{"formula": "CdI2-type iron dibromide", "sg": "P-3m1, no. 164", "case": "two-dimensional crystal, 4-layer-thick film", "xc": "r2SCAN+rVV10", "average nearest-neighbor distance ⟨dNN⟩ [Å]": 2.604, "distance between the outermost atomic planes [Å]": 21.68, "average interlayer spacing [Å]": 6.233}
{"formula": "monoclinic ordered Ge0.5Si0.5O2(001) surface", "sg": "P21/c, no. 14", "case": "film thickness 7.1 Å", "xc": "HSE06@PBE", "E_vac − E_CBM [eV]": 3.68}
{"formula": "rhombohedral divanadium trioxide(0001) surface", "case": "film thickness 4.7 Å", "xc": "GGA-PBE", "remark": "doubtful: it includes the strain energy of another functional's geometry", "specific surface energy [J m-2]": 1.65}
{"formula": "In2TeSe", "sg": "R3m", "case": "sheet, 2 layers", "xc": "r2SCAN+D3(BJ)", "directional harmonic mean hole mass ⟨1/mh*⟩⁻¹ [mₑ]": 2.291}
{"formula": "orthorhombic gold sesquioxide(010) surface", "sg": "Fdd2, no. 43", "case": "film thickness 13.0 Å", "xc": "GGA-PBEsol", "E_vac − E_CBM [eV]": 5.98}
{"formula": "RuNiSi4", "sg": "P4/mmm", "case": "(101) surface, 9.5 Å film", "xc": "GGA-PBE", "remark": "doubtful: it includes the strain energy of another functional's geometry", "specific surface energy [J m-2]": 1.19}
{"formula": "trigonal ordered Ga0.5Al0.5P", "sg": "P3m1, no. 156", "case": "neutral V_Al, 36-atom cell, chemical potentials of the pure elements", "xc": "WC", "remark": "doubtful: it includes the strain energy of another functional's geometry", "defect formation energy [eV]": 4.86}
{"formula": "AgTiGe", "case": "thin (10-10)-oriented layer, thickness ≈ 12 Å, indices referred to the ordered cell", "xc": "GGA-PBEsol", "average DOS within approximately ±0.2 eV of the Fermi level [states/eV per atom]": 0.834, "spin polarization P close to the Fermi level [%]": -4.22, "maximum local spin moment [μ_B]": 0.636}
{"formula": "monoclinic Pd2HgCoO4", "sg": "C2/m, no. 12", "xc": "DFT-LDA", "separation of the closest pair of atoms [Å]": 1.815}
{"formula": "strontiofluorite (strontium difluoride)", "case": "(111)-oriented surface, film thickness 13.5 Å", "xc": "PET-OMat-S (machine-learned potential)", "specific surface energy [J m-2]": 0.36, "lab value": "surface energy 0.42 J/m² (single crystal, (111) face, cleavage)"}
{"formula": "tantalum digermanide", "case": "thin (0001)-oriented layer, roughly 9 Å in thickness, outermost Ge sites occupied by As", "xc": "GGA-PBE", "average DOS within approximately ±0.2 eV of the Fermi level [states/eV per atom]": 0.415}
{"formula": "Hf4Al3", "sg": "Cmmm", "xc": "GGA-PBE", "average DOS within approximately ±0.4 eV of the Fermi level [states/eV per atom]": 0.471}